Calculated properties

GaP [F-43m], twin lamella three spacings thick on (111), both faces together
functional: r²SCAN
expansion normal to the fault: 0.031 Å
step in an electron's potential energy across the fault (going towards the cation face): -0.010 eV